Calculated properties

[r2SCAN+U] Co3 O14 P4 Sr1 (P21/c, no. 14): Néel temperature = 11 K, mean-field ordering temperature = 15 K, Curie-Weiss temperature θ_CW = -2.7 K, magnon bandwidth = 3.9 meV, maximum spin wave speed c_max = 0.98 km/s, magnon velocity (minimum) = 0.57 km/s
[r2SCAN] Al2 Hf1 Pd3 (P-3m1, no. 164): D(E_F) = 0.39 per eV per atom
[r2SCAN] Pd1 Pt9 Zr2 (P4/mmm, no. 123): first-neighbor distance r(Zr–Pt) = 2.77 Å, first-neighbor distance r(Pd–Pt) = 2.82 Å, nearest-neighbour Pt–Pt distance = 2.82 Å
[r2SCAN+rVV10 shifted to the HSE06 gap] C9H18N4O2 (P-1, no. 2): long-wavelength index of refraction = 1.63, high-frequency dielectric constant ε_∞ = 2.67, 589 nm refractive index = 1.65, zero-frequency electronic birefringence Δn(0) = 0.081, birefringence value (Δn) at λ = 589 nm = 0.086, Abbe no. = 53